| Compound | Space group | Case | Theory | Result |
|---|---|---|---|---|
| Co3Pd2 | P-6m2, #187 | - | MACE-MPA-0 (machine-learned potential) | c44 51.89 GPa; Poisson's ratio (Hill) 0.331 |
| HfTa2Ge2 (101) | P4/mbm, #127 | 12.5 Å thick film | r2SCAN+SOC | N(E) within ~0.2 eV of EF 0.413 states/eV per atom |
| Ti2Ta2Pt4Al3Cu5 | Fmm2 | - | r²SCAN | N(E) within ~0.4 eV of EF 0.467 states/eV per atom |
| Zr4Ga2Se3S5 | Cm | - | PET-OMat-S (machine-learned potential) | maximum phonon frequency at Γ (simulation cell) 313.4 cm-1; formation energy referenced to the P2/m phases of Zr2GaSe4 and Zr2GaS4 1.403 meV per atom |